Computed values

TiN(111), with a full layer of O in the places of the next N, and H on one O in three, carrying the product of O-H* + MoOCl4 → O-MoOCl3* + HCl, H2 adsorbed, 0.93 nm² cell
functional: rev-vdW-DF2//r2SCAN+rVV10
remark: not checked against measurements; the precursor's own reaction is doubtful
adsorption energy for molecular (undissociated) adsorption, negative if favorable: -0.08 eV

β-Si3N4(0001) with 6.0 Cl and 6.0 NH per nm², tetrakis(dimethylamido)hafnium adsorbed, 1.50 nm² cell
functional: ωB97M-V//r2SCAN+rVV10
remark: not checked against measurements
adsorption energy for molecular (undissociated) adsorption, negative if favorable: -0.69 eV

amorphous Al2O3 with 7.2 OH per 100 Å² of surface, MoCl5 adsorbed on a full inhibitor layer of FC6H4NH2 (bound by FC6H4NH2 + OH* → C6H5NF* + H2O; 3.6 per nm²), less one molecule per cell,, in-plane cell area 1.11 nm²
functional: HSE06-D3(BJ)//r2SCAN+rVV10
remark: not checked against measurements; includes a rearrangement of the surface; one patch of a glass that a learned potential made; the slab has a lower form
adsorption energy for molecular (undissociated) adsorption, negative if favorable: -1.72 eV

Mo(110), with half a layer of O in threefold hollows (2×1), MoCl5 adsorbed on a full inhibitor layer of (dimethylamino)trimethylsilane (bound by SiMe3(NMe2) → SiC3H9* + C2H6N*; 1.1 per nm²), less one molecule per cell,, 1.82 nm² cell
functional: r2SCAN+rVV10
remark: not checked against measurements
adsorption energy for molecular (undissociated) adsorption, negative if favorable: -3.00 eV